Simulation summary

| Crystal | Space group | Theory | Result |
|---|---|---|---|
| NiV3Zr2 | P63/mmc, No. 194 | r²SCAN | ρλ figure of merit along the worst transport axis 25.5 ×10⁻¹⁶ Ω m² |
| Y5CN4 | R-3m, No. 166 | r²SCAN | volume 15.1 A^3/atom |